Simulation summary

r2SCAN+rVV10 gives cubic strontium oxide (100)/cubic bismuth germanate (100) an ideal work of separation of 1.21 J/m2, a shortest distance across the interface of 1.78 Å and an interface dipole of -2.30 eV.